Q: What does r²SCAN + spin-orbit coupling give for electrons in the conduction band of Hf$_{2}$RuPdSb$_{2}$ [No. 122] (remark: The undoped crystal's own electrons and holes change the coefficient by 10 μV/K or more up to 10¹⁹ per cm³ at 900 K, and the second set's often at heavier doping and lower temperature too. Those values hang on the gap, and on giving electrons and holes the same relaxation time. HSE06 gives these bands a gap of 1.12 eV)?
A: The S at carrier concentration 1e+18 cm⁻³ and T = 900 K is -251 μV K⁻¹, the S at carrier concentration 1e+19 cm⁻³ and T = 900 K is -466 μV K⁻¹, the S at carrier concentration 1e+20 cm⁻³ and T = 900 K is -283 μV K⁻¹ and the S at carrier concentration 1e+21 cm⁻³ and T = 900 K is -118 μV K⁻¹.

Task: estimate the r²SCAN + spin-orbit coupling result for free holes in Pd$_{3}$Ga$_{7}$ [No. 229] (remark: The undoped crystal's own electrons and holes change the coefficient by 10 μV/K or more up to 10²¹ per cm³ at 300 K, up to 10²¹ at 600 K and up to 10²¹ at 900 K, and the second set's often at heavier doping and lower temperature too. Those values hang on the overlap, and on giving electrons and holes the same relaxation time. HSE06 gives these bands no gap).
Answer: S at carrier concentration 1e+18 cm⁻³ and T = 900 K 5 μV K⁻¹, S at carrier concentration 1e+19 cm⁻³ and T = 900 K 5 μV K⁻¹, S at carrier concentration 1e+20 cm⁻³ and T = 900 K 5 μV K⁻¹ and S at carrier concentration 1e+21 cm⁻³ and T = 900 K 3 μV K⁻¹